MoSi2-type Ti₂Pd (I4/mmm), (100) in-plane biaxial strain of -4.5%
functional: r2SCAN
lowest zone-center optical phonon frequency (negative if imaginary): 160.6 cm^-1

W₅VN₆ (P6̄m2)
functional: PBEsol
lowest zone-center optical phonon frequency (negative if imaginary): 55.47 cm^-1
ρph(300 K) in the ab plane: 32.74 uOhm cm
ρc (phonon-limited, 300 K): 37.42 uOhm cm
dimensionless electron–phonon coupling λel-ph: 1.359
electronic mean free path at T = 300 K: 2.228 nm